Compound, Method, Reaction enthalpy at 298 K [kJ/mol]
"vapor-phase protonolysis of Al(CH₃CH(CH₃)O)(CH₃)I with HI, yielding Al(CH₃CH(CH₃)O)I2 + CH₄", CCSD(T)//ωB97X-D3(BJ), -135.0